HSE06 gives BeCd$_{3}$Te$_{4}$ (I$\bar{4}$2m, no. 121) a formation enthalpy of -0.54 eV atom⁻¹.
HSE06 gives the (11-20) surface of Sr2CuSi (R3m) (6.2 Å film) a WF of 2.83 eV.
r2SCAN predicts that a (110) film of Mg2YAg (about 7 Å thick) has a density of states within about 0.2 eV of the Fermi energy of 0.812 states/eV per atom.
EAM (force field) gives Ta6W5Mo (Immm) a V/N of 16.8 A^3/atom.
r2SCAN gives an iodine-for-tellurium substitution in silver bismuth telluride (R$\bar{3}$m, no. 166) (1 in 14) (remark: doubtful) a density of states within about 0.4 eV of the Fermi energy of 0.231 states/eV per atom.
PBEsol predicts that Sc3PtGa2Al3 (P-62m) has a density of states within about 0.2 eV of the Fermi energy of 0.272 states/eV per atom, a Voigt–Reuss–Hill shear modulus of 79.83 GPa, a modulus of elasticity (Hill average) of 192.8 GPa, an elastic tensor component C$_{11}$ of 199.9 GPa, an elastic tensor component C$_{12}$ of 50.57 GPa and an elastic tensor component C$_{13}$ of 72.14 GPa.
PBEsol predicts that a (010)-oriented surface of ordered ZnS$_{0.25}$Se$_{0.75}$ (Cm, no. 8) (5.9 Å film) has a conduction band minimum below the vacuum level of 3.73 eV.
rev-vdW-DF2 gives an atomically thin sheet of phosphonium bromide (P4/nmm, no. 129) (2 layers) a calculated VBM–CBM gap of 3.41 eV.
HSE12 predicts that a (100)-oriented surface of ordered K$_{0.2}$Na$_{0.8}$I (Immm, no. 71) (6.9 Å film) has a calculated VBM–CBM gap of 4.14 eV.
r2SCAN gives Mn$_{3}$Fe$_{2}$Co$_{6}$Ge (Imm2, no. 44) a magnetic moment of 1.92 Bohr magnetons per atom.
LDA gives a neutral vacant scandium site in ScRh$_{3}$B$_{2}$ (P6/mmm, no. 191) (36-atom cell) a density of states within about 0.4 eV of the Fermi energy of 0.424 states/eV per atom.
r2SCAN predicts that the (110) surface of Ru3GeSi2 (P4/mmm) (8.3 Å film) has a surface energy of 1.56 J/m².
LDA gives a (110)-oriented surface of VRhSb (F$\bar{4}$3m, no. 216) (6.4 Å film) a magnetic moment of 0.32 Bohr magnetons per atom.
LDA gives neutral interstitial aluminum in SrAl$_{2}$P$_{2}$ (P6$_{3}$/mmc, no. 194) (40-atom cell, from the pure elements) (remark: doubtful: it includes the strain energy of another functional's geometry) an energy of formation of 1.32 eV.
LDA predicts that a (11$\bar{2}$0)-oriented surface of ordered Hg$_{0.8}$Zn$_{0.2}$Se$_{0.4}$Te$_{0.6}$ (R3m, no. 160) (6.6 Å film) has an ionisation energy of 5.27 eV.
r2SCAN gives the (001) surface of Ti2Sn (Pnma) (17.1 Å film) a surface energy of 1.83 J/m².
HSE06 predicts that a neutral vacant palladium site (10-fold site) in Pd$_{7}$InBi$_{2}$Te$_{2}$ (I4/mmm, no. 139) (24-atom cell) has a density of states within about 0.4 eV of the Fermi energy of 0.340 states/eV per atom.
r2SCAN gives Zr2Nb2C3 (R-3m) a V/N of 13.6 A^3/atom.
r2SCAN predicts that a (11$\bar{2}$0)-oriented surface of β-diniobium carbide (10.8 Å film) has a surface energy of 3.36 J/m².
HSEsol predicts that the (001) surface of MgZnO2 (I41/amd) (10.6 Å film) has a conduction band minimum below the vacuum level of 2.60 eV.
HSE06 predicts that a carbon-for-boron substitution (3-fold site) in YNiB$_{4}$ (I4/mmm, no. 139) (1 in 16) has a density of states within about 0.4 eV of the Fermi energy of 0.228 states/eV per atom.
r²SCAN+D3(BJ) gives AgCuAl$_{2}$Se$_{4}$ (I$\bar{4}$2m, no. 121) an effective mass of electrons of 0.16 mₑ.
vdW-DF-cx gives the (010) surface of Hg2Zn3S4Se (Cm) (5.9 Å film) a conduction band minimum below the vacuum level of 3.72 eV.
r²SCAN+rVV10 gives an iron-for-platinum substitution (site 1 of 4) in CoPt$_{4}$Ni$_{3}$Si$_{8}$ (Pm, no. 6) (1 in 8) (remark: doubtful: it includes the strain energy of another functional's geometry) a ΔE$_{sub}$ of 1.04 eV.
r²SCAN+D3(BJ)-ATM predicts that an yttrium-for-magnesium substitution (6-fold site) in Mg$_{3}$Nb$_{6}$O$_{11}$ (P$\bar{3}$m1, no. 164) (1 in 6) has a ΔE$_{sub}$ of -0.22 eV.
r2SCAN gives a (100)-oriented surface of MgSbSe$_{2}$I (C2/m, no. 12) (19.8 Å film) a conduction band minimum below the vacuum level of 4.46 eV.
PET-OMat-S (machine-learned potential) gives YCoSi (P4/nmm, no. 129) a Voigt–Reuss–Hill shear modulus of 55.87 GPa, a modulus of elasticity (Hill average) of 138.8 GPa, an elastic tensor component C$_{11}$ of 182.8 GPa, an elastic tensor component C$_{12}$ of 49.68 GPa, an elastic tensor component C$_{13}$ of 67.21 GPa and an elastic tensor component C$_{33}$ of 100.1 GPa.
PBEsol gives the (11-20) surface of Hf2GaN (R-3m) (6.4 Å film) a surface energy of 2.14 J/m².
HSE06+D3(BJ) predicts that a sheet of Ag2RuBr6 (R-3) (1 layer) has an ionisation energy of 7.01 eV.
rev-vdW-DF2 gives Pd$_{3}$AuSn$_{6}$ (R$\bar{3}$m, no. 166) a density of states within about 0.2 eV of the Fermi energy of 0.344 states/eV per atom.
r2SCAN gives a neutral vacant tin site (next to 4 Si) in Sn$_{2}$Si$_{9}$C (P3m1, no. 156) (36-atom cell) an average outward movement of the atoms coordinating the defect site of -0.479 angstrom and a maximum change in position of a host atom of 0.575 angstrom.
HSE06 predicts that a neutral vacant gallium site (site 1 of 4) in ordered In$_{0.2}$Ga$_{0.8}$As$_{0.2}$Sb$_{0.8}$ (Cm, no. 8) (30-atom cell, from the pure elements) (remark: doubtful: it includes the strain energy of another functional's geometry) has an energy of formation of 2.91 eV.